Computed values

In2Pt2CdMg (P-4m2, No. 115) (+1% biaxial strain in the (001) plane) was studied in r²SCAN+SOC, where its density of states within about 0.2 eV of the Fermi level equals 0.411 states/eV per atom.
Within HISS, TaPd2P2 (P-3m1) (on the lattice of ZrPd2P2) is found to have a density of states within about 0.2 eV of the Fermi level of 0.346 states/eV per atom.
Within r2SCAN, CuPdSr2 (R3m, No. 160) (-3% biaxial strain in the (11-20) plane) is found to have a density of states within about 0.2 eV of the Fermi level of 0.635 states/eV per atom, a mean Fermi velocity of 4.818 10⁵ m/s, an energy relative to the unstrained cell of 9.064 meV/atom and a mean in-plane stress, positive in tension of -1.510 GPa.
Al2C (P63/mmc, No. 194) was studied in SCAN+rVV10 (remark: doubtful), where its density of states within about 0.2 eV of the Fermi level equals 0.045 states/eV per atom.
Within HSEsol, PtCu2In (P4/mmm) is found to have a density of states within about 0.2 eV of the Fermi level of 0.299 states/eV per atom and a mean Fermi velocity of 9.075 10⁵ m/s.
Within r2SCAN, Cr2Ir (Cmcm) (+3.38% shear strain between [100] and [010]) is found to have a density of states within about 0.2 eV of the Fermi level of 1.028 states/eV per atom, an energy relative to the unstrained cell of 6.288 meV/atom and a shear stress of 4.766 GPa.
PbPdBaSi2 (I4mm, No. 107) was studied in rSCAN, where its density of states within about 0.2 eV of the Fermi level equals 0.369 states/eV per atom.
TaHf3C4 (Cmmm, No. 65) was studied in SOGGA, where its density of states within about 0.2 eV of the Fermi level equals 0.191 states/eV per atom.
TiVSiGe3 (C2, No. 5) was studied in SCAN, where its density of states within about 0.2 eV of the Fermi level equals 0.387 states/eV per atom.
TiW2Sn (Ama2) was studied in vdW-DF3-opt1, where its density of states within about 0.2 eV of the Fermi level equals 0.445 states/eV per atom.
Al4CuAg2Ir (P3m1, No. 156) (+0.8% uniaxial strain along [11-20]) was studied in PBEsol, where its density of states within about 0.2 eV of the Fermi level equals 0.236 states/eV per atom, its energy relative to the unstrained cell equals 0.438 meV/atom and its uniaxial stress, positive in tension equals 1.094 GPa.
Within PBEsol, ordered GaP0.25Sb0.75 (Cm, No. 8) (-0.8% biaxial strain in the (001) plane) is found to have a density of states within about 0.2 eV of the Fermi level of 0.038 states/eV per atom, an energy relative to the unstrained cell of 1.132 meV/atom and a mean in-plane stress, positive in tension of -0.876 GPa.
cubic Laves phase Rh2La was studied in r2SCAN, where its density of states within about 0.2 eV of the Fermi level equals 0.469 states/eV per atom.
Within vdW-DF3-opt1, ZrCu2P2 (P-3m1, No. 164) (+4.5% uniaxial strain along [0001], other dimensions held) is found to have a density of states within about 0.2 eV of the Fermi level of 0.175 states/eV per atom.
Within HSE06, Nb4CN3 (Cmm2) is found to have a density of states within about 0.2 eV of the Fermi level of 0.351 states/eV per atom.
BaPtZn2Si (I4mm) was studied in AM05, where its density of states within about 0.2 eV of the Fermi level equals 0.424 states/eV per atom.
Within N12-SX, Ag2YMg (Fm-3m, No. 225) is found to have a density of states within about 0.2 eV of the Fermi level of 0.548 states/eV per atom and a mean Fermi velocity of 6.794 10⁵ m/s.
Within vdW-DF2, AlWMo (Cmcm, No. 63) is found to have a density of states within about 0.2 eV of the Fermi level of 0.603 states/eV per atom.
RuRhAl2 (Fm-3m) was studied in LDA, where its density of states within about 0.2 eV of the Fermi level equals 0.290 states/eV per atom and its mean Fermi velocity equals 8.051 10⁵ m/s.
MoNb (Pm-3m, No. 221) was studied in HSE06, where its density of states within about 0.2 eV of the Fermi level equals 0.481 states/eV per atom and its mean Fermi velocity equals 9.962 10⁵ m/s.
Ba2TaSnO6 (P4/mmm) (+0.75% uniaxial strain along [110]) was studied in r2SCAN, where its density of states within about 0.2 eV of the Fermi level equals 0.097 states/eV per atom, its energy relative to the unstrained cell equals 0.558 meV/atom and its uniaxial stress, positive in tension equals 1.644 GPa.
Within mBEEF, ordered Hf0.75Ti0.25Ir (Imm2, No. 44) (-1.5% biaxial strain in the (100) plane, other dimensions held) is found to have a density of states within about 0.2 eV of the Fermi level of 0.603 states/eV per atom, an energy relative to the unstrained cell of 13.01 meV/atom and a mean in-plane stress, positive in tension of -8.633 GPa.
CuAu2Ti (P4/mmm, No. 123) was studied in r2SCAN, where its density of states within about 0.2 eV of the Fermi level equals 0.484 states/eV per atom, its mean Fermi velocity equals 5.359 10⁵ m/s, its spin polarisation near the Fermi level equals 26.40 % and its largest spin moment on one atom equals 0.732 μB.
Ti2N (P-3m1, No. 164) (on the lattice of Hf2N) was studied in HSE06, where its density of states within about 0.2 eV of the Fermi level equals 0.558 states/eV per atom and its mean Fermi velocity equals 3.415 10⁵ m/s.